Simulation summary

We ran DFT-LDA on a two-dimensional (2D) nanosheet of InGaS2Se in #36 (2-layer stack) and found that its electron affinity is 5.0 eV.
When VCuGa2 in P4/mmm is calculated with SOGGA, the density of states within about 0.4 eV of the Fermi level is 0.447 states/eV per atom.
We ran DFT (PBEsol) on the (010) surface of Ti6O in Cmmm (8.1 Å film) and found that its work function is 3.6 eV.
When neutral antisite As on the Ga sublattice (next to 4 As) in InGa5P3As3 in #25 (24-atom host supercell) is calculated with PBEsol+D3(BJ), the theoretical gap between filled and empty levels is 0.000 eV.
We ran r2SCAN meta-GGA on N incorporated on the O sublattice (site 3 of 3) in Mg3Pb3P2TeO14 in #150 (1 out of 28) and found that its substitution energy is 5.0 eV.
When a (001) film of YMnGe (about 14 Å thick (on the ordered crystal's own axes), with La for the outermost Y) is calculated with HSE06 hybrid DFT (remark: doubtful), the work function is 2.8 eV.
We ran SevenNet-0 (machine-learned potential) on Al incorporated on the Si sublattice in Nb4ZnSi in #124 (1 out of 4) and found that its substitution energy is 1.5 eV.
We ran r²SCAN+D3(BJ)-ATM on anti-CdI2-type tantalum hemicarbide and found that its density of states within about 0.4 eV of the Fermi level is 0.244 states/eV per atom.